ZnCdSSe (Pm, No. 6) by GLLB-SC -> hole mass (harmonic mean over directions) 0.339 m_e